Calculated properties

a fit to the RPA's screening (on r²SCAN's bands) run on AsS2Sb2 (No. 12) finished: inverse screening length μ = 1.27 Å⁻¹
r2SCAN run on Fe4HfNb (211) surface (No. 216) finished: surface formation energy = 2.7 J/m²
r2SCAN run on B2 LuMg (Pm-3m), (110) surface finished: work function φ = 3.8 eV
r2SCAN run on Sr3Cu4Ge4 (Immm), (017) surface finished: work function φ = 3.4 eV
r2SCAN run on cobalt manganite (No. 141) finished: phonon mean free path at which the normalized cumulative κ_L reaches 0.5 (BTE with r2SCAN, T = 300 K) = 88.0 nm, τ_4ph⁻¹/τ_tot⁻¹ for heat-carrying modes (r2SCAN-BTE, T = 300 K) = 4.0 %
r²SCAN+rVV10 run on magnesium tetraboride (100) surface (No. 62) finished: surface formation energy = 2.1 J/m²
G0W0 with spin-orbit coupling run on MgZnTeSe (R3m) finished: theoretical electronic band gap = 2.8 eV
r2SCAN run on GePtSm (100) surface (No. 62) finished: work function φ = 2.4 eV
r2SCAN run on MAX-phase niobium gallium carbide finished: volume per atom = 14 Å3/atom
r2SCAN run on Hf3Ga3C (Fd-3m), (331) surface finished: surface formation energy = 1.6 J/m²
HSE06 run on fergusonite gadolinium niobate finished: κ-weighted median phonon MFP (HSE06, BTE, 300 K) = 16.4 nm, proportion of heat-carrying phonon scattering due to 4-phonon interactions at 300 K (Peierls-Boltzmann equation, HSE06 hybrid functional) = 9.5 %
r2SCAN run on Al2CuIr (No. 67) finished: magnetic moment = 0.0 Bohr magnetons per atom
PBEsol run on Co2SiZn (103) surface (No. 123), NM calculation finished: work function φ = 4.7 eV
Boltzmann equation in r²SCAN run on Cu2MgSiTe4 (No. 121) finished: wave-like tunneling fraction of the lattice thermal conductivity at 300 K from the Boltzmann transport equation with r2SCAN = 1.11 %, max-to-min anisotropy ratio of the phonon thermal conductivity at 300 K from r²SCAN BTE calculations = 1.27, lattice contribution to the thermal conductivity along the least conducting axis at 300 K, calculated by solving the BTE with the r²SCAN functional = 5.23 W m⁻¹ K⁻¹, average phonon linewidth-to-frequency ratio at 300 K from the Boltzmann transport equation with r2SCAN = 1.23 %, isotropic average of the lattice thermal conductivity tensor at 300 K (Boltzmann transport, r2SCAN meta-GGA) = 6.15 W m⁻¹ K⁻¹
r2SCAN run on Lu5NiPb3 (No. 193) finished: enthalpy of formation = -0.6 eV/atom
r2SCAN run on Ag2MnSiSe4 (Pc), (010) surface finished: surface formation energy = 0.2 J/m²